DFT results

crystal  symmetry  case  functional  remark  result
cubic boron nitride  -  Cr at an interstitial site (Cr_{i})  DD-RSH-CAM  a lower state may be missing; this method missed its lab check  maximum stable charge state, q_max 3 e; lowest stable charge state -2 e
TiAl3  I4/mmm  interstitial Cl, most stable site, Cl next to 3 Al and 2 Ti, host Al displaced off the lattice sites, Cl taken from HCl with release of H2  PBEsol on rescaled r²SCAN geometries  not checked against measurements  E_sol (no ZPE) 4.15 eV; solution energy including r2SCAN zero-point energy 4.16 eV
the reaction HCl* → Cl* + H* on Rh(111) precovered with 4.0 Cl per nm²  -  1.01 nm² cell  rev-vdW-DF2  this method missed its lab check on clean surfaces' barriers; the saddle is mainly another motion than the bond's breaking; the clean surface's value is doubtful  transition-state energy relative to that on the clean surface, both referenced to the gas phase 0.03 eV
reaction Mo(CH2CHCHCH2)* + O* → Mo(CH2CHCCH2)* + OH* on the Mo(110) surface  -  -  harmonic transition-state theory on RPBE//rev-vdW-DF2  -  log10 of the forward reaction rate per site in s⁻¹ at unit coverages and 200 °C -4.3; log10 of the forward reaction rate per site in s⁻¹ at unit coverages and 300 °C -1.2; log10 of the forward reaction rate per site in s⁻¹ at unit coverages and 400 °C 1.1
bare tetragonal W2N(001), of the β-Mo2N type  -  reaction RuO4 → RuO3* + O*, 1.46 nm² cell, gas at 10 Pa  transition-state theory on optB88-vdW//r²SCAN+rVV10  r2SCAN+rVV10 missed its lab check on sticking probabilities; a higher saddle may lie on the way; a structure isn't fully relaxed; its electronic state is in doubt; other bonds change too; the product can fall back, so it assumes a further step that takes 1 s; the product is barely a minimum; the saddle may be that of another motion; the slab has a lower form  log10 of the site-normalized net reaction rate in s⁻¹ at 150 °C, with competing channels neglected -9.0; log10 of the site-normalized net reaction rate in s⁻¹ at 250 °C, with competing channels neglected -7.1; log10 of the site-normalized net reaction rate in s⁻¹ at 350 °C, with competing channels neglected -5.8; log10 of the site-normalized net reaction rate in s⁻¹ at 450 °C, with competing channels neglected -4.8
the hcp Ru(0001) / 7 atomic planes of N-terminated rock-salt TiN(111) / hcp Ru(0001) junction  -  listed from the bottom up, matched at 9:7:9 surface cells, strained by up to 1.6%, each crystal's close-packed rows turned from the last one's by 19° then 19°  PBEsol  the same calculation in r2SCAN missed its lab check; an idealized interface  thermodynamic work of adhesion, upper ruthenium on TiN 3.19 J/m^2
aqueous conversion of [HfF3(OH)2(H2O)]⁻ (octahedral, singlet) to [HfF3(OH)2(H2O)2]⁻ (pentagonal bipyramidal, singlet)  -  balanced by liquid water  PBE0-D3(BJ)/SMD//B3LYP-D4 with no outer waters  not checked against measurements  ΔG⦵ at 25 °C 36.1 kJ mol⁻¹
hexagonal 2H-WSe2 (P63/mmc) with Se sites 1% occupied by As (3.2×10²⁰ dopants/cm³)  -  bulk layered crystal, periodic array of neutral dopants, at the undoped r2SCAN+rVV10 lattice, no spin-orbit coupling  r²SCAN on r²SCAN+rVV10 geometries  the same calculation in HSE06 missed its lab check; the sampled k-points may miss some valleys  optical effective mass of holes m*_opt 0.901 m0; unscreened Drude plasma energy 0.702 eV
(413) TB in C11b WSi2  -  -  PBEsol + Landauer transport  the same calculation in r2SCAN missed its lab check on pure metals' clean boundaries; sensitive to the cell, as the crystal has few channels  specific resistance (resistance × area) 27.1 fΩ m²; electron reflection coefficient R (mean) 80.3 %; ballistic Landauer conductance per unit area 0.02963 ×10¹⁵ S/m²
scission of surface-bound P2 to 2 surface-bound P atoms on the Ni/Si termination of NiSi(111)  -  -  RPBE//rev-vdW-DF2  -  activation energy from the adsorbed reactant 0.57 eV
BH3 adsorbed on single-layer MoS2 without a substrate  -  coverage 0.72 per nm², intact  r²SCAN+rVV10  -  sum of the net atomic Bader charges over the adsorbate 0.01 e; change in vacuum level on adsorption 0.36 eV
gas-phase reaction ScCl3(PMe3) → ScCl3 + PMe3  -  -  ωB97M(2)//PBE0-D3(BJ)  not checked against measurements  bond dissociation enthalpy (BDE) at 298 K 153.2 kJ mol⁻¹